crystal & symmetry & functional & absorption cross section per unit volume of a small sphere in water from 400 to 700 nm [μm²/μm³] & absorption cross section per unit volume of a small sphere in water from 700 to 1350 nm [μm²/μm³] \\
\hline
SrRhCuSi2 & I-4m2, No. 119 & DFT (r2SCAN) & 27 & 6.5 \\
Hf2ZrBi & P2_1/m, No. 11 & DFT (r2SCAN) & 13 & 5.4 \\
TiNiRhIn & F-43m, No. 216 & DFT (r2SCAN) & 10 & 5.1 \\
SrPdCuZn2 & Imm2 & DFT (r2SCAN) & 25 & 4.0 \\
Ba3Cu9Zn2 & Immm, No. 71 & DFT (r2SCAN) & 26 & 5.0 \\
Hf2RhGe & P2_1/m, No. 11 & DFT (r2SCAN) & 15 & 5.8 \\
ZrTi3Mo2 & P4/mmm, No. 123 & DFT (r2SCAN) & 13 & 4.2 \\
CaRuAl11 & C2/m, No. 12 & DFT (r2SCAN) & 9.0 & 2.8 \\